First-principles data

r2SCAN+rVV10 predicts that the polar Pca2₁ phase of Hf$_{0.5}$Zr$_{0.5}$O$_2$ with 6.25 cat.% Mg and compensating vacancies on 3.12% of O sites (in-plane lattice fixed to the polar phase's (111) plane at 0% biaxial strain, most stable orientation of this phase, one Hf$_{15}$Zr$_{15}$Mg$_2$O$_{62}$ special quasirandom structure) has a mean Mg charge state from Bader partitioning, positive for electron loss of 1.77 e, a mean Hf charge state from Bader partitioning, positive for electron loss of 2.72 e, a mean Zr charge state from Bader partitioning, positive for electron loss of 2.69 e and a mean O charge state from Bader partitioning, positive for electron loss of -1.37 e.